First-principles data

Calculations on GaAl3P4 [Cm] with GGA-PBEsol yield a mean distance d_avg of the 4 nearest atoms from the P site of 2.366 Å.
When SrSnO3 (perovskite, Pnma) is measured, the density is 6.434 g/cm³ (from unit-cell volume). With r²SCAN, we obtain for strontium stannate [Imma] a ρ of 6.333 g/cm^3, a ⟨d_NN⟩ of 2.149 Å, a lattice parameter along the a axis of 5.727 Å, a b lattice parameter of 8.066 Å, a lattice constant c of 5.774 Å and a minimum nearest-neighbour distance for Sn of 2.059 Å.
With SevenNet-l3i5 (machine-learned potential), we obtain for NiAuSn8 [C222] (-2% equibiaxial strain in (001)) a volume per atom of 24.4 A^3/atom.
Calculations on GaAlAs2 [P3m1] (+2.4% equibiaxial strain in (0001)) with r²SCAN yield a (0001) out-of-plane strain of -0.871 %.
Calculations on Si5C3Ge2 [P3m1] with SevenNet-l3i5 (machine-learned potential) yield an elastic tensor component C44 of 7.16 GPa and an isotropic Poisson ratio (VRH) of 0.384.
With GGA-PBEsol, we obtain for GaAlO3 [R32] (-2% equibiaxial strain in (0001)) a strain-induced change in total energy of 12.60 meV/atom and a mean biaxial stress (tension positive) of -10.88 GPa.
Calculations on Sr-122 [I4/mmm] with GGA-PBEsol yield a near-Fermi-level density of states (DOS, window half-width ≈ 0.2 eV) of 0.577 states/eV per atom.
Calculations on BaSr2Sn3O9 [P-3m1] with GGA-PBE yield a lowest zone-centre optic mode frequency (negative when imaginary) of -132.8 cm-1.
With DFT-LDA, we obtain for Sn3GeS4 [Cm] (remark: doubtful: it includes the strain energy of another functional's geometry) a formation enthalpy of -0.34 eV/atom.
Calculations on CdGa2Se4 [P1] with GGA-PBEsol yield a formation enthalpy of -0.56 eV/atom.
Calculations on Cd2InAl3O8 [Cm] (+3% biaxial strain in the (001) plane) with GGA-PBE yield a direction-averaged hole mass m_h (harmonic mean) of 2.486 m₀.
With GGA-PBEsol, we obtain for Mg10ZnAs [Amm2] a near-Fermi-level density of states (DOS, window half-width ≈ 0.4 eV) of 0.393 states/eV per atom.